{"compound": "amorphous Al2O3 with 7.2 OH per nm²", "system": "MoO2Cl2 adsorbed on a full inhibitor layer of isopropanol (bound by iPrOH + OH* → C3H7O* + H2O; 3.6 per nm²), less one molecule per cell,, 1.11 nm² cell", "method": "r²SCAN+rVV10", "remark": "one patch of a glass that a learned potential made; the slab has a lower form", "minimum interatomic distance between O of the adsorbed molecule and H of the substrate surface [Å]": 1.80, "closest Mo···O contact, Mo of the molecule to O of an inhibitor [Å]": 2.13, "height of the precursor Mo atom above the topmost heavy atom of the undisturbed layer [Å]": -0.3, "net QTAIM (Bader) charge of the adsorbed species [e]": -0.18}
{"compound": "baddeleyite-type (P21/c) HfO2 with 6.25% Mo substitution and 3.12% charge-compensating vacancies, both as a share of cation sites", "system": "fully relaxed Hf29Mo2O64 supercell, one special quasi-random structure", "method": "r²SCAN+rVV10", "average QTAIM atomic charge of Mo [e]": 2.83, "average QTAIM atomic charge of Hf [e]": 2.72, "average QTAIM atomic charge of O [e]": -1.32}
{"compound": "SiF3CH3 adsorbed on the Ru(0001) surface", "method": "rev-vdW-DF2", "change in zero-point vibrational energy (ZPVE) upon adsorption [eV]": 0, "net Bader charge of the adsorbate [e]": -0.08, "change in work function due to adsorption of one adsorbate per 1.02 nm² [eV]": -0.26, "upper end of the adsorbate's harmonic vibrational spectrum [cm-1]": 3037}
{"compound": "substitutional C at a site 2.3 Å below the Pd(111) surface", "system": "C does not stay on-site when relaxed", "method": "r²SCAN+rVV10 on rescaled rev-vdW-DF2 geometries", "remark": "the same calculation in rev-vdW-DF2 missed its lab check on pure metals", "reaction energy for C substitution on the Pd site, consuming CH4(g) and producing 2 H2(g) and Pd(s) [eV]": 2.41, "energy of segregation from the corresponding site 4.5 Å deep to this site (negative if favorable) [eV]": -0.38}